hydroxylated (001) face of anatase-phase TiO2 bearing 4.7 terminal OH groups per square nanometer, surface Ti atom (bonded to 5 O, and to N of the adsorbate; 1.6 Å below the adsorbate-free surface's top heavy atom) beside intact adsorbed aniline, coverage 0.78 per nm² | PBEsol ΔSCF on r²SCAN+rVV10 geometries (remark: the real surface's full reconstruction is left out; less sure, as electrons probably drifted into a level that the hole pulls down; less sure for a transition metal in a compound) | EB(Ti 2p3/2) − EB(substrate Ti 2p3/2) -0.18 eV